DD-RSH-CAM gives P in an interstitial position in C-type scandium(III) oxide (remark: the guest may have taken a host atom's site) a nearest-neighbour distance d_NN of P (neighbour: Sc), charge -3 of 2.28 Å.